First-principles data

learned potential, on a structure that it relaxed and DFT didn't gives the (105) surface of Pd3Cu2 in P4/mmm an E_ads of CO (MLIP energy and geometry, no DFT relaxation) of -1.682 eV.

r2SCAN predicts that BaSr3Ag4 in Pm, No. 6 has a calculated Eg of 0.00 eV.

r2SCANh gives YAl7Te16O44 in P1, No. 1 a formation energy of -1.73 eV per atom.

r2SCAN predicts that a TmAuAl2(041) slab in Cmcm, No. 63 has a surface energy per unit area of 1.42 J/m^2.